Calculated properties

binary-encounter-Bethe (BEB) theory on Hartree-Fock orbitals with an ωB97M-V threshold gives gaseous MoO2Cl(OEt) (name: chloro(ethoxo)dioxomolybdenum) (remark: not checked against measurements; Hartree-Fock's electronic state may differ from DFT's) a total electron ionization cross section at 100 eV of 14.8 Å², a total electron ionization cross section at 200 eV of 12.5 Å², a total electron ionization cross section at 500 eV of 7.66 Å² and a total electron ionization cross section at 1000 eV of 4.73 Å².
CCSD(T)//PBE0-D3(BJ) predicts that the gas-phase reaction BMe2(OtBu) → BMe2(OH) + Me2C=CH2 (remark: not checked against measurements) has a reaction enthalpy change, ΔH_rxn (298 K) of 49.1 kJ/mol.
ωB97M-V/C-PCM//B3LYP-D4 predicts that the cleavage of the Si–H bond in the silicon cluster model SiH(SiH3)2–H by H3PO4 in aqueous solution (3 further explicit waters, etchant at 1 mol/L, direct path with no adduct) (remark: this method missed its lab check) has a Δ‡G at 25 °C (greatest increase from the reactants or any preceding local minimum) of 123.8 kJ/mol and a log10 of the reaction rate per bond in 1/s from the Eyring equation at 25 °C with 1 M etchant of -8.9.
GGA-PBEsol gives wurtzite-type AlN with indium on 8.33% of the cation sites, filling adjoining basal planes sequentially (stress-free, Al44In4N48 cell, uniform polarization reversal through the layered hexagonal structure) (remark: not checked against measurements) a polarization reversal barrier of 239.9 meV per formula unit, an energy difference between the reversed and initial states at fixed dopant positions of 0.0 meV per formula unit and a spontaneous polarization Ps (half the switched charge along c) of 132.3 μC/cm2.
one-shot HSE06 on r2SCAN+rVV10 orbitals and geometries predicts that a freestanding (110)-oriented tetragonal ZrO2 (P42/nmc) thin film with a thickness of 12 cation layers (indexed on a 3.6 × 3.6 × 5.2 Å cell, bare) (remark: not checked against measurements; it may have no barrier to the lower form; only metastable) has an E_surf (mean of both faces) of 1.60 J/m^2 and an energy difference E − Em (m: bulk monoclinic P21/c phase) of 316.3 meV per cation.
r2SCAN+rVV10 predicts that the reaction Hf(NEtMe)4 → C12H31HfN4* + H* (by C-H scission; Hf(NEtMe)4 = tetrakis(ethylmethylamido)hafnium) at a full inhibitor layer of 3-hexyne (bound by hexyne → C6H9* + ½ H2; 3.4 per nm²) on bare W(110) (1.48 nm² cell) (remark: not checked against measurements) has a transition-state energy relative to the separated reactants of 1.24 eV, an activation energy Ea referenced to the adsorbed state of 2.08 eV, a transition-state energy difference between the inhibited and uninhibited surfaces (inhibited − uninhibited, each at its best site) of 4.65 eV and an E(adsorbed products) − E(separated reactants) of 0.44 eV.
dielectric-dependent range-separated hybrid r2SCAN predicts that Zr_W–H_ad defect pair in a free-standing trigonal-prismatic (2H) WS2 monolayer (remark: depends on the cell's size; the same atoms are lower as another defect; such values missed their lab check) has a (+/0) level relative to the valence band maximum of 0.18 eV, a (+/0) level's depth below the conduction band minimum of 2.75 eV and a vacuum-referenced (+1/0) charge transition level of -6.25 eV.
HSE06 on r2SCAN geometries predicts that an O atom (bonded to 4 Zn; 3.08 Å from the defect) at interstitial H (charge -1; as a hydroxyl; nearest metals Zn at 2.4 Å, Zn at 2.7 Å, In at 2.7 Å, In at 2.7 Å and In at 2.8 Å) in amorphous phase of In-Ga-Zn-O with 1:3:6 cation stoichiometry (remark: such values missed their lab check; a learned potential made the glass; metals trap two of the electrons, and in HSE06 such forms are almost never as stable as charge +1; includes a lasting rearrangement of the glass) has a ¹⁷O quadrupole coupling constant (C_Q) of -1.55 MHz.
rev-vdW-DF2 predicts that solid Al2(C12H18N2O2)(Me)4 (C12H18N2O2 has SMILES CC([O-])=CC(C)=NCCN=C(C)C=C(C)[O-]) (molecular crystal, space group P-1, 1 formula unit per primitive cell) (remark: this method missed its lab check on differences between like compounds; this functional's sublimation energies depend on the pseudopotentials) has an electronic sublimation energy (no vibrational corrections) of 163.1 kJ/mol, a ΔH_subl at T = 298 K of 158.0 kJ/mol, an energy cost of breaking up the lattice into free molecules without geometry relaxation of 166.8 kJ/mol and a conformational energy change from the in-crystal to the relaxed gas-phase geometry of -3.6 kJ/mol.
HSE06 ΔSCF on r2SCAN geometries predicts that a hydroxyl's O at interstitial H (charge -1; with two electrons trapped on metals) in amorphous ternary oxide containing indium and zinc in a mole ratio of 1 to 3 (remark: a learned potential made the glass; without the cell's charged background, about 0.2 eV higher per unit of positive charge; most sites may ionize in a larger cell; some sites include a lasting rearrangement of the glass; most sites are probably less stable than at charge +1) has an O 1s BE shift vs. the defect-free film's O mean (average of 16 sites) of 0.95 eV, an O 1s chemical shift with respect to the average O 1s binding energy in the defect-free film, lowest of 16 sites of 0.09 eV, a ΔBE(O 1s) relative to the O mean in the defect-free film (max of 16 sites) of 1.79 eV, a chemical shift of the O 1s binding energy with respect to its average in the defect-free film, averaged over the 8 O atoms bound to 1 In and 2 Zn of 1.10 eV and an O 1s XPS binding-energy shift from the element's average in the defect-free film (mean over the 3 sites 3-fold coordinated by Zn) of 0.58 eV.
PBEsol ΔSCF on r2SCAN+rVV10 geometries predicts that a surface Al atom (bonded to 3 N, and to O of the adsorbate; 0.1 Å below the adsorbate-free surface's top heavy atom) beside intact adsorbed H2O2 on bare (10-10) face of AlN (coverage 1.08 per nm²) (remark: its lab check passed, but had no case like this; at best metastable, as a reacted form is lower) has an Al 2p3/2 chemical shift referenced to the substrate's own Al 2p3/2 line of 0.54 eV.
r2SCAN+rVV10 gives the reaction OH* + EtSH → SEt* + H2O (surface group's replacement) on hydroxylated α-Al2O3(0001), with 15.3 bridging OH per nm² (1.37 nm² cell) a Bader charge on the reacting O atom in the transition state of -1.33 e, a Bader charge on the reacting S atom in the transition state of -0.70 e and a Bader charge on the reacting H atom in the transition state of 0.58 e.
ωB97M-V/SMD//B3LYP-D4 with no outer waters predicts that the aqueous [Cu(C4H4O4)(H2O)5] complex (octahedral, doublet, ligand bound by 1 carboxyl O; ligand, in any protonation state: succinate) has an energy of the highest occupied molecular orbital of -9.843 eV, an ε_LUMO (orbital may be diffuse) of -0.616 eV, a continuum solvation energy of -208.0 kJ/mol and a dipole magnitude of 17.38 D.
transition-state theory on r2SCAN+rVV10 gives the reaction C2H5S* → C2H4 + SH* at a full inhibitor layer of ethanethiol (bound by EtSH → C2H5S* + ½ H2; 6.1 per nm²) on bare Cu(111) (1.48 nm² cell) (remark: this method missed its lab check on layers' densities and losses; with estimated vibrations) a log10(r_net / s⁻¹) per site at 150 °C, competing reactions neglected of -6.3, a log10(r_net / s⁻¹) per site at 250 °C, competing reactions neglected of -2.5, a log10(r_net / s⁻¹) per site at 350 °C, competing reactions neglected of 0.0 and a log10(r_net / s⁻¹) per site at 450 °C, competing reactions neglected of 1.8.
LAK ΔSCF on r2SCAN geometries predicts that a Zn atom (neighbours O at 1.90 and 2.03 Å; H at 1.57 and 1.91 Å; nearest metal Ga at 3.01 Å; 1.57 Å from the defect) at an O vacancy holding two H (charge 0; as two H on metals; the missing O was bonded to 1 In, 1 Ga and 1 Zn; nearest metals Ga at 1.7 Å, Zn at 1.8 Å, In at 2.7 Å, Zn at 2.8 Å and In at 3.5 Å) in a-InGaZnO4 (low density, 5.24 g/cc) (remark: not checked against measurements; a learned potential made the glass) has a Zn 2p core-level binding energy shift relative to the Zn average in the defect-free film of 0.16 eV.
r2SCAN-D4//PBE0-D3(BJ) gives the gas-phase reaction Al(CH3CH(CH3)O)(CH3)2 → Al(CH3CHO)(CH3)2 + CH3 (remark: not checked against measurements) a molar enthalpy of reaction at 298 K of 318.7 kJ/mol.
PBE0-D3(BJ)//ωB97X-D3(BJ) gives the gas-phase ion-pair formation e⁻ + SnCl2(OMe2) → SnCl(OMe2)⁺ + Cl⁻ + e⁻ (remark: not checked against measurements) a thermochemical reaction threshold ΔE(0 K) of 6.63 eV.
one-shot HSE06 on r2SCAN+rVV10 orbitals and geometries gives a freestanding (100)-oriented tetragonal HfO2 (P42/nmc) thin film with a thickness of 8 cation layers (indexed on a 3.6 × 3.6 × 5.2 Å cell, with 1 × (O replaced by 2 F) on each face per 37 Å² cell) (remark: not checked against measurements; it may have no barrier to the lower form; only metastable) an E_surf (mean of both faces, relative to the crystal and free HF and H2O at 0 K) of 0.28 J/m^2 and an E_form referenced to monoclinic P21/c bulk and free molecular HF and H2O at 0 K of 236.4 meV per cation.
HISS gives the Ag interstitial (Ag_i) in GaN (net spin 1 μB at charge +2 and 0 μB at charge +1) (remark: such values missed their lab check) a lattice relaxation energy in charge state +2, starting from the relaxed structure of charge state +1 of 0.56 eV, a Huang-Rhys parameter for charge state +2, from the relaxed geometry of charge state +1 of 16, a ħΩ (charge +2, +2/+1 configuration coordinate) of 29 meV, a lattice relaxation energy in charge state +1, starting from the relaxed structure of charge state +2 of 0.60 eV, a Huang-Rhys parameter for charge state +1, from the relaxed geometry of charge state +2 of 16 and a ħΩ (charge +1, +2/+1 configuration coordinate) of 31 meV.
RPBE//rev-vdW-DF2 predicts that the elementary step CH3NH2* → CH2NH2* + H* over the silicon-terminated (021) facet of C49-phase TiSi2 (axis convention a < c < b) has an activation barrier relative to the adsorbed reactant of 1.57 eV and a transition-state energy relative to the gas-phase reactant of 1.05 eV.
HSE06 on r2SCAN+rVV10 geometries predicts that wurtzite ZnO with Ca on 25% of the cation sites (stress-free, one quasi-random Zn36Ca12O48 cell, uniform polarization reversal through the layered hexagonal structure) has a calculated Eg (at the transition state) of 3.07 eV.
rev-vdW-DF2//r2SCAN+rVV10 gives the reaction O-H* + SiH3Cl → O-SiH3* + HCl on a-Si2N2O surface with 1.7 NH2 nm⁻², 3.4 OH nm⁻² and 3.4 NH nm⁻² (1.18 nm² cell) (remark: not checked against measurements; its edge-sharing tetrahedra may be unusually reactive; one patch of a glass that a learned potential made; the slab has a lower form) an E(adsorbed products) − E(separated reactants) of -0.33 eV, a reaction energy from the separated reactants to the separated products of -0.20 eV and a desorption energy of the gaseous by-product of 0.13 eV.
r2SCAN-D4//ωB97X-D3(BJ) predicts that the gas-phase dissociative electron attachment e⁻ + SbOBr → SbBr⁻ + O (remark: not checked against measurements) has a thermochemical reaction threshold ΔE(0 K) of 2.96 eV.
HSE06 on r2SCAN geometries gives an H atom (neighbours Zn at 1.67 Å (which has 4 O), Zn at 1.71 Å (4 O); nearest O at 2.35 and 2.45 Å) at interstitial H (charge 0; as H on metal; nearest metals Zn at 1.7 Å, Zn at 1.7 Å, Ga at 2.7 Å, Zn at 3.1 Å and In at 3.2 Å) in amorphous phase of In-Ga-Zn-O with 1:1:2 cation stoichiometry (remark: a learned potential made the glass; the structure isn't a minimum in HSE06; this form is never the stable one in HSE06) an isotropic hyperfine coupling a_iso(¹H) of 679 MHz, a ¹H hyperfine coupling tensor principal component (smallest in magnitude) of 678 MHz, an intermediate-magnitude principal value of the ¹H hyperfine tensor of 679 MHz and a ¹H hyperfine interaction along the principal axis of strongest coupling of 680 MHz.